First-principles data

C₃Ta₂Zr [I4/mmm, #139] was studied in DFT-PBEsol, where its phonon-limited basal-plane resistivity at 300 K equals 20.88 μΩ-cm, its c-axis electron-phonon resistivity at 300 K equals 16.14 μΩ-cm, its total EPC strength λ equals 0.685 and its electron mean free path (EMFP) at 300 K equals 5.023 nm.
cooperite (platinous sulfide) was studied in DFT-PBEsol, where its effective mass of electrons equals 1.11 mₑ.
Within DFT (LDA), ordered NbFeSb₀.₅As₀.₅ [P-4m2, #115] is found to have an effective mass of electrons of 0.28 mₑ.
CsMgF3 [Pm-3m] was studied in PET-MAD-S 1.6+D3(BJ) (machine-learned potential), where its mean atomic volume equals 15 A^3/atom.